Calculated properties

According to DFT (PBEsol), ZrTi3S6O2 (space group Amm2) (remark: doubtful: the cell and its end members may not have kept one structure) has a mixing energy relative to ZrTi3O8 and ZrTi3S8 in the Cmmm structure of 80.66 meV/atom.